Mo (Im-3m), Ru on Mo's site next to a vacancy of Mo, in the lowest form on its migration path; RPBE (remark: a rival form or path lies close; the same calculation in PBEsol missed its lab check); trace of the relaxation volume tensor: -7.5 Å^3
face-centered cubic metallic rhodium, substitutional Li (Li(Rh)); GGA-PBEsol (remark: this method missed its lab check); trace of the relaxation volume tensor: -1.8 Å^3; slope of the defect formation energy versus biaxial strain in the (111) plane (tensile positive): 50 meV/%; strain coefficient of the formation energy for uniaxial stress along [100], tension positive: 13 meV/%
4H-SiC (P63mc), interstitial Pt, in its lowest form at each charge; HSE06 (remark: not checked against measurements); Ω_rel for q = +1 with E_F at the valence-band maximum: 21.0 Å^3; relaxation volume for q = +1, E_F at the CBM: 21.4 Å^3; slope of defect formation energy vs. (001) biaxial tensile strain, charge state +1, Fermi level at VBM: -648 meV/%; strain derivative of the defect formation energy for uniaxial stress along [100] (tensile strain positive), charge state +1, E_F at the VBM, minimum over defect orientations: -281 meV/%; maximum strain derivative of the defect formation energy over orientations, uniaxial tension along [100], charge state +1, Fermi level at the VBM: -212 meV/%
rock-salt magnesia, complex formed by a vacancy on the O sublattice and Li on the Mg site (V(O)–Li(Mg)), in its lowest form at each charge; DD-r2SCAN (remark: not checked against measurements); Ω_rel for q = +1 with E_F at the valence-band maximum: 2.6 Å^3; relaxation volume for q = +1, E_F at the CBM: 13.0 Å^3; lowest (most negative or least positive) strain derivative of the formation energy among defect orientations, (001) biaxial tension, charge state +1, Fermi level at the valence band maximum: -67 meV/%; biaxial strain coefficient of the defect formation energy ((001) plane, tensile positive), highest value over all orientations, charge state +1, Fermi energy at the valence-band edge: -28 meV/%; strain derivative of the defect formation energy for uniaxial stress along [110] (tensile strain positive), charge state +1, E_F at the VBM, minimum over defect orientations: -31 meV/%; maximum strain derivative of the defect formation energy over orientations, uniaxial tension along [110], charge state +1, Fermi level at the VBM: -13 meV/%
ScAl (Pm-3m), F interstitial defect (F(i)), most stable site, F next to 2 Al and 4 Sc; r²SCAN (remark: rough, from a coarse k-mesh); trace of the relaxation volume tensor: 5.0 Å^3
zinc-blende ZnS, complex formed by a H interstitial defect and a vacancy on the S sublattice (H(i)–V(S)), in its lowest form at each charge; HSE06 (remark: not checked against measurements); Ω_rel for q = -1 with E_F at the valence-band maximum: -11.0 Å^3; relaxation volume for q = -1, E_F at the CBM: -21.1 Å^3; lowest (most negative or least positive) strain derivative of the formation energy among defect orientations, (001) biaxial tension, charge state -1, Fermi level at the valence band maximum: -6 meV/%; biaxial strain coefficient of the defect formation energy ((001) plane, tensile positive), highest value over all orientations, charge state -1, Fermi energy at the valence-band edge: 140 meV/%; strain derivative of the defect formation energy for uniaxial stress along [110] (tensile strain positive), charge state -1, E_F at the VBM, minimum over defect orientations: -3 meV/%; maximum strain derivative of the defect formation energy over orientations, uniaxial tension along [110], charge state -1, Fermi level at the VBM: 72 meV/%
carbon (C) (Fd-3m), substitutional Cd (Cd(C)), in its lowest form at each charge; HSE06; Ω_rel for q = +1 with E_F at the valence-band maximum: 14.6 Å^3; relaxation volume for q = +1, E_F at the CBM: 15.5 Å^3; slope of defect formation energy vs. (001) biaxial tensile strain, charge state +1, Fermi level at VBM: -756 meV/%; strain derivative of the defect formation energy under uniaxial tension along [110], charge state +1, Fermi level at the VBM: -374 meV/%
beta-trisilicon tetranitride, Pd on the Si site (Pd(Si)), in its lowest form at each charge; r²SCAN (remark: the spin is unsure; not checked against measurements); Ω_rel for q = -1 with E_F at the valence-band maximum: 12.0 Å^3; relaxation volume for q = -1, E_F at the CBM: 9.7 Å^3
ruthenium metal (Ru) (Fm-3m), Sn substituting for Ru at an intrinsic stacking fault (ISF) on (111); r2SCAN (VASP); ΔV_rel at a site remote from the fault plane: 6.8 Å^3
monoclinic gallia, Se on the O site (Se(O)), in its lowest form at each charge; r²SCAN (remark: not checked against measurements); relaxation volume of the defect with charge 0: 15.5 Å^3; dE_f/dε for biaxial strain in the (001) plane, tension positive, q = 0: -169 meV/%; slope of defect formation energy vs. axial tensile strain, uniaxial stress in the [100] direction, q = 0: -20 meV/%
monoclinic HfO2 (P21/c), interstitial Ag, in its lowest form at each charge; DD-r2SCAN (remark: not checked against measurements); Ω_rel for q = +2 with E_F at the valence-band maximum: 11.2 Å^3; relaxation volume for q = +2, E_F at the CBM: 13.7 Å^3
wurtzite gallium(III) nitride (P6_3mc), Be interstitial defect (Be(i)), in the lowest form on its migration path; GGA-PBEsol (remark: a rival form or path lies close; not checked against measurements); Ω_rel for q = +2 with E_F at the valence-band maximum: 7.6 Å^3; relaxation volume for q = +2, E_F at the CBM: 18.8 Å^3